Calculated properties

r2SCAN predicts that BaCmF₆ in C2 has a density of 6.77 g/cm3, a formation energy with respect to competing phases of 0 meV/atom and an E_coh per atom of 5.14 eV/atom. r2SCAN gives InGa₂AlSb₄ in I-4 a density of 5.24 g/cm3, a formation energy with respect to competing phases of 8 meV/atom and an E_coh per atom of 2.97 eV/atom. Experimentally, SmN (Fm-3m) has a density of 8.494 g/cm³ (X-ray). PBE gives SmN (samarium(III) nitride) in Fm-3m a density of 8.38 g/cm3 and a total density of states (TDOS) at E_F of 0.02 per eV per atom. PBE gives RbPF₆ (rubidium hexafluorophosphate) in R-3 a density of 2.86 g/cm3, a formation energy with respect to competing phases of -184 meV/atom and an E_coh per atom of 4.19 eV/atom. r2SCAN predicts that ThFe₂Co₃ in Cmmm has a density of 9.76 g/cm3, a formation energy with respect to competing phases of 150 meV/atom, an E_coh per atom of 4.96 eV/atom and a total density of states (TDOS) at E_F of 0.71 per eV per atom. PBE gives BP3N6 in P-1 a density of 3.12 g/cm3, a formation energy with respect to competing phases of 48 meV/atom and an E_coh per atom of 5.25 eV/atom. r2SCAN+rVV10 predicts that Cs₂Si₂S₅ in R3 has a density of 2.81 g/cm3, a formation energy with respect to competing phases of 46 meV/atom and an E_coh per atom of 4.11 eV/atom. r2SCAN predicts that Ni₄BP in Pmc2₁ has a density of 7.86 g/cm3, a formation energy with respect to competing phases of 27 meV/atom, an E_coh per atom of 5.10 eV/atom and a total density of states (TDOS) at E_F of 0.24 per eV per atom. r2SCAN+U gives Sr2CoZr2O7 in Cmcm a density of 4.78 g/cm3 and a formation energy with respect to competing phases of 128 meV/atom. r2SCAN+U predicts that NaCrTcO₄ in Cmc2₁ has a density of 5.41 g/cm3 and a formation energy with respect to competing phases of 75 meV/atom. r2SCAN+U gives Fe₃(PO₄)₂F₂ in C2 a density of 3.64 g/cm3 and a formation energy with respect to competing phases of 65 meV/atom. r2SCAN predicts that K₂MnSnP in P-42m has a density of 3.29 g/cm3, a formation energy with respect to competing phases of 107 meV/atom and an E_coh per atom of 2.78 eV/atom.